## Hf-Ir-Al compound HfIrAl5 (space group P4/mmm), Nb_Hf defect, sublattice concentration 1/4
HSE06 results
density of states within about 0.4 eV of the Fermi level: 0.295 states/eV per atom

## lanthanum gold zinc arsenide (LaAuZnAs2) (space group P3m1), (11-20)-oriented surface, 4.3 Å thick
r2SCAN results
calculated smallest direct gap: 1.431 eV

## tantalum ruthenium nickel silicide (Ta2RuNiSi2) (space group R3m), neutral V_Ta defect (next to 1 Ni and 3 Ru), 24 atoms/cell
r2SCAN results
mean outward shift of the defect site's first shell of neighbours: -0.054 Å
largest shift of a host atom: 0.097 Å

## Ga-Pt-Ag compound GaPt3Ag12 (space group Im-3m)
r2SCAN results
formation energy: -0.02 eV per atom

## C3 Cu2 S3 (space group P-1), Pb_S defect (site 1 of 3), sublattice concentration 1/12
PBEsol results
remark: doubtful: this method may have relaxed the cell to another structure than the given one
density of states within about 0.4 eV of the Fermi level: 0.205 states/eV per atom

## U2AsN2 (space group P-3m1), Si substituting for As, 16.7% Si
AM05+SOC results
density of states within about 0.4 eV of the Fermi level: 1.436 states/eV per atom
net spin moment of the cell: 11.39 μB
largest spin moment on one atom: 0.953 μB
largest orbital moment on one atom, in size: 1.518 μB

## lithium calcium magnesium chloride (Li2CaMgCl6) (space group R3), Sb_Mg defect, sublattice concentration 1/4
DSH results
remark: doubtful
calculated widest gap near the Fermi level: 3.921 eV

## tellurium dioxide (010) (space group Fdd2), 7.9 Å thick
PBEsol+D3(BJ) results
remark: doubtful: it includes the strain energy of another functional's geometry
surface energy: 0.89 J/m²